First-principles data

- m-ZrO$_2$, Hf$_\text{Zr}$–Mg$_\text{Zr}$ pair, charge -1, spin 1/2, about C1 symmetry, nucleus: Zr with 7 O at 2.03 to 2.25 Å, 2.2 Å from the atom with the most spin: PBEsol on HSE06 geometries (remark: this charge is never the stable one; the isotropic part is numerically unsure by about 3 MHz; the isotropic part lacks core polarization) ⁹¹Zr isotropic hyperfine coupling constant 9.36 MHz